| formula | symmetry | case | method | dNN(W–Al) at q = +3 [Å] | dNN(W–Al) at q = +2 [Å] | dNN(W–Al) at q = +1 [Å] | dNN(W–Al) at q = 0 [Å] |
|---|---|---|---|---|---|---|---|
| zinc-blende aluminium arsenide | F-43m, No. 216 | tungsten interstitial defect | r²SCAN | 2.66 | 2.56 | 2.53 | 2.52 |